Simulation summary

| crystal | space group | case | theory | static refractive index (HSE06, independent-particle approximation) | HSE06 independent-particle birefringence in the long-wavelength limit |
|---|---|---|---|---|---|
| ZrVCl$_6$ | P$\bar{3}$1m | wavelength: 589 | HSE06 with independent particles, at long wavelengths | 1.89 | 0.271 |